DFT results

According to GGA-PBEsol, Te$_{2}$MoO$_{9}$ in P-3m1 (under 3 GPa pressure) has a dilatation ΔV/V of -1.439 %.
At the GGA-PBEsol level, SnZn$_{3}$O$_{4}$ in P3m1 (under 4 GPa pressure) shows a dilatation ΔV/V of -3.527 %.